Calculated properties

## rhombohedral CoNi<sub>4</sub> (R-3m), V<sub>Ni</sub><sup>0</sup> defect (next to 3 Co and 9 Ni), 35-site supercell, μ_Co at the Co-rich limit
r²SCAN results
remark: doubtful: it includes the strain energy of another functional's geometry
defect formation enthalpy ΔH<sub>f</sub>: 1.59 eV

## trigonal Ti<sub>2</sub>W<sub>4</sub>CN<sub>5</sub> (P3m1), V<sub>N</sub><sup>0</sup> defect (site 1 of 5), 48-atom cell, μ<sub>i</sub> = μ<sub>i</sub>(pure element)
r²SCAN results
defect formation enthalpy ΔH<sub>f</sub>: 0.13 eV

## Pt2CuAl (P4/mmm), neutral Al-on-Pt antisite, 32-atom cell, from the pure elements
r²SCAN results
defect formation enthalpy ΔH<sub>f</sub>: 0.73 eV

## rhombohedral Ca<sub>3</sub>La<sub>2</sub> (R-3m), V<sub>La</sub><sup>0</sup> defect, 35-site supercell, μ_Ca at the Ca-rich limit
LDA results
remark: doubtful: it includes the strain energy of another functional's geometry
defect formation enthalpy ΔH<sub>f</sub>: 1.95 eV

## orthorhombic ordered BaGa<sub>1.5</sub>Al<sub>0.5</sub> (Fmmm), Ba<sub>i</sub><sup>0</sup> defect, 24-atom cell, μ<sub>i</sub> = μ<sub>i</sub>(pure element)
MS1 results
remark: doubtful: it includes the strain energy of another functional's geometry
defect formation enthalpy ΔH<sub>f</sub>: 1.70 eV

## trigonal MnTi<sub>3</sub>C<sub>2</sub>As<sub>2</sub> (P3m1), As<sub>i</sub><sup>0</sup> defect, 32-atom cell, μ<sub>i</sub> = μ<sub>i</sub>(pure element)
PBEsol results
defect formation enthalpy ΔH<sub>f</sub>: 6.03 eV

## orthorhombic Ga<sub>2</sub>Al<sub>3</sub>PAs<sub>4</sub> (Imm2), Al<sub>As</sub><sup>0</sup> defect (site 2 of 4), 30-atom cell, μ<sub>i</sub> = μ<sub>i</sub>(pure element)
MACE-MPA-0 (machine-learned potential) results
defect formation enthalpy ΔH<sub>f</sub>: 2.06 eV

## trigonal MgCd<sub>5</sub>STe<sub>5</sub> (P3m1), V<sub>Cd</sub><sup>0</sup> defect (site 2 of 5), 36-atom cell, μ<sub>i</sub> = μ<sub>i</sub>(pure element)
PBEsol results
defect formation enthalpy ΔH<sub>f</sub>: 2.33 eV

## hexagonal Mg<sub>14</sub>GaSn (P-6m2), V<sub>Mg</sub><sup>0</sup> defect (next to 1 Ga, 10 Mg and 1 Sn), 32-atom cell, μ<sub>i</sub> = μ<sub>i</sub>(pure element)
LDA results
remark: doubtful: it includes the strain energy of another functional's geometry
defect formation enthalpy ΔH<sub>f</sub>: 0.87 eV

## Sc4MoAl3 (I4/mmm), neutral Sc-on-Al antisite (8-fold site), 32-atom cell, from the pure elements
r²SCAN+SOC results
remark: doubtful: it includes the strain energy of another functional's geometry
defect formation enthalpy ΔH<sub>f</sub>: 1.78 eV

## monoclinic Y<sub>6</sub>SbTe<sub>3</sub>S<sub>2</sub> (C2/m), V<sub>Y</sub><sup>0</sup> defect (site 1 of 2), 36-atom cell, μ<sub>i</sub> = μ<sub>i</sub>(pure element)
r²SCAN+SOC results
remark: doubtful: it includes the strain energy of another functional's geometry
defect formation enthalpy ΔH<sub>f</sub>: 1.19 eV

## monoclinic HfZr<sub>3</sub>Ti<sub>4</sub>N<sub>4</sub> (Pm), Zr<sub>i</sub><sup>0</sup> defect, 24-atom cell, μ<sub>i</sub> = μ<sub>i</sub>(pure element)
WC results
remark: doubtful: it includes the strain energy of another functional's geometry
defect formation enthalpy ΔH<sub>f</sub>: 4.33 eV

## cubic TiPdNi<sub>4</sub> (F-43m), V<sub>Ti</sub><sup>0</sup> defect, 24-atom cell, μ<sub>i</sub> = μ<sub>i</sub>(pure element)
r²SCAN results
defect formation enthalpy ΔH<sub>f</sub>: 5.00 eV

## trigonal Nb<sub>6</sub>FeAs<sub>2</sub> (P31m), V<sub>Nb</sub><sup>0</sup> defect (12-fold site), 27-atom cell, μ<sub>i</sub> = μ<sub>i</sub>(pure element)
MACE-MPA-0 (machine-learned potential) results
defect formation enthalpy ΔH<sub>f</sub>: 1.67 eV

## Cd8Se7Te (Pm), neutral Se vacancy (site 2 of 5), 32-atom cell, from the pure elements
r²SCAN+SOC results
remark: doubtful: it includes the strain energy of another functional's geometry
defect formation enthalpy ΔH<sub>f</sub>: 3.24 eV

## Ba6Ga5O (R-3c), neutral Ga vacancy (4-fold site), 24-atom cell, from the pure elements
MACE-MPA-0 (machine-learned potential) results
defect formation enthalpy ΔH<sub>f</sub>: 1.43 eV

## hexagonal PdAu<sub>6</sub>Sn (P-6m2), V<sub>Au</sub><sup>0</sup> defect (site 2 of 2), 24-atom cell, μ<sub>i</sub> = μ<sub>i</sub>(pure element)
MS-PBEl results
remark: doubtful: it includes the strain energy of another functional's geometry
defect formation enthalpy ΔH<sub>f</sub>: 0.53 eV

## cubic Sc<sub>3</sub>SiC (Pm-3m), C<sub>Si</sub><sup>0</sup> defect, 35-atom cell, μ<sub>i</sub> = μ<sub>i</sub>(pure element)
PBEsol results
defect formation enthalpy ΔH<sub>f</sub>: 4.24 eV

## Sc2AuGa3 (P3m1), neutral Sc-on-Au antisite, 36-atom cell, from the pure elements
HSE06 results
remark: doubtful: it includes the strain energy of another functional's geometry
defect formation enthalpy ΔH<sub>f</sub>: 2.60 eV

## Ba2Pt6GaAs (R-3m), neutral Pt vacancy, 30-atom cell, from the pure elements
PBEsol results
defect formation enthalpy ΔH<sub>f</sub>: 0.83 eV

## orthorhombic Cd<sub>4</sub>SSe<sub>2</sub>Te (Amm2), Te<sub>S</sub><sup>0</sup> defect, 32-atom cell, μ<sub>i</sub> = μ<sub>i</sub>(pure element)
LDA results
remark: doubtful: it includes the strain energy of another functional's geometry
defect formation enthalpy ΔH<sub>f</sub>: 0.23 eV

## RuPt (P4/mmm), neutral Pt vacancy, 32-atom cell, Pt-rich
SevenNet-0 (machine-learned potential) results
defect formation enthalpy ΔH<sub>f</sub>: 1.45 eV

## monoclinic NbMo<sub>3</sub>As<sub>6</sub> (Cm), Nb<sub>Mo</sub><sup>0</sup> defect (next to 6 As, 3 Mo and 2 Nb), 30-atom cell, μ<sub>i</sub> = μ<sub>i</sub>(pure element)
HSE06 results
remark: doubtful: it includes the strain energy of another functional's geometry
defect formation enthalpy ΔH<sub>f</sub>: -0.60 eV

## BaSi2 (P6/mmm), neutral S interstitial, 36-atom cell, Ba-rich
r²SCAN+SOC results
remark: doubtful: it includes the strain energy of another functional's geometry
defect formation enthalpy ΔH<sub>f</sub>: 0.58 eV

## triclinic ordered PtSe<sub>1.2</sub>Te<sub>0.8</sub> (P-1), V<sub>Pt</sub><sup>0</sup> defect (next to 6 Te), 30-atom cell, μ<sub>i</sub> = μ<sub>i</sub>(pure element)
rVV10 results
defect formation enthalpy ΔH<sub>f</sub>: 1.97 eV

## hexagonal Zr<sub>4</sub>GaSnN<sub>2</sub> (P-6m2), Zr<sub>Ga</sub><sup>0</sup> defect, 32-atom cell, μ<sub>i</sub> = μ<sub>i</sub>(pure element)
HSE06 results
remark: doubtful: it includes the strain energy of another functional's geometry
defect formation enthalpy ΔH<sub>f</sub>: 1.73 eV

## Cu3Si2 (R-3m), neutral Si-on-Cu antisite (next to 6 Cu and 6 Si), 35-atom cell, Si-rich
PET-MAD-S 1.6 (machine-learned potential) results
defect formation enthalpy ΔH<sub>f</sub>: 1.63 eV

## LaNiCu11 (P-1), neutral Ni-on-Cu antisite (next to 12 Cu, 1 La and 1 Ni), 26-atom cell, from the pure elements
PBEsol results
defect formation enthalpy ΔH<sub>f</sub>: 0.01 eV

## monoclinic PdAu<sub>2</sub>Al<sub>6</sub> (C2/m), V<sub>Al</sub><sup>0</sup> defect (next to 6 Al, 2 Au and 2 Pd), 45-atom cell, μ<sub>i</sub> = μ<sub>i</sub>(pure element)
rSCAN results
remark: doubtful: it includes the strain energy of another functional's geometry
defect formation enthalpy ΔH<sub>f</sub>: 2.10 eV

## monoclinic KVS<sub>2</sub>O<sub>8</sub> (C2/m), v<sub>O</sub><sup>0</sup> defect (site 1 of 3), 36-atom cell, μ<sub>i</sub> = μ<sub>i</sub>(pure element)
r²SCAN results
defect formation enthalpy ΔH<sub>f</sub>: 3.02 eV

## Ga3AlSe2S2 (P3m1), neutral Al vacancy, 32-atom cell, from the pure elements
rVV10 results
defect formation enthalpy ΔH<sub>f</sub>: 2.79 eV

## hexagonal ordered InSe<sub>0.5</sub>S<sub>0.5</sub> (P6<sub>3</sub>mc), S<sub>i</sub><sup>0</sup> defect, 48-atom cell, μ<sub>i</sub> = μ<sub>i</sub>(pure element)
r²SCAN results
remark: doubtful: it includes the strain energy of another functional's geometry
defect formation enthalpy ΔH<sub>f</sub>: 1.82 eV